Simulation summary

r²SCAN+rVV10 predicts that the (001) surface of NaReO4 [I41/a] (11.5 Å film) has an electron affinity χ of 4.60 eV.

HSE06@PBE gives the monoclinic ordered Ge₀.₅Si₀.₅O₂(001) surface [P2₁, no. 4] (t_film = 21.1 Å) an electron affinity χ of 4.91 eV.

HSE06 gives the rhombohedral ordered Hg₀.₅Zn₀.₅Se₀.₅Te₀.₅(112̄0) surface [R3m, no. 160] (t_film = 6.5 Å) an electron affinity χ of 3.94 eV.

vdW-DF-cx gives a nanosheet of hexagonal BP [P6₃/mmc, no. 194] (layer number N = 1) an electron affinity χ of 4.22 eV.

HSE06@PBE gives the rhombohedral ZnPbS₂(112̄0) surface [R3m, no. 160] (t_film = 7.8 Å) an electron affinity χ of 3.23 eV.

PBEsol predicts that the trigonal ordered In₀.₅Al₀.₅N(112̄0) surface [P3m1, no. 156] (t_film = 8.3 Å) has an electron affinity χ of 4.35 eV.

PBE gives the tetragonal SiO₂(110) surface [I4̄, no. 82] (t_film = 18.8 Å) an electron affinity χ of 4.34 eV. As measured, SiO2 (amorphous) has an electron affinity of 0.9 eV (300 K, approximate).

BLYP+D3(BJ) gives the orthorhombic TlRbTe(010) surface [Pnma, no. 62] (t_film = 10.2 Å) an electron affinity χ of 1.91 eV.